Calculated properties

| crystal | space group | functional | conduction-band effective mass [m0] |
|---|---|---|---|
| ScAgHfSe4 | Imma | DFT-r2SCAN | 0.29 |